Calculated properties

When tetragonal CuCd2AlTe4 [I-4, #82] is calculated with r2SCAN+rVV10, the shear modulus is 19 GPa and the Young's modulus is 51 GPa.
When triclinic SrCaCo(PO4)2 [P-1, #2] is calculated with r2SCAN+U, the shear modulus is 39 GPa and the Young's modulus is 102 GPa.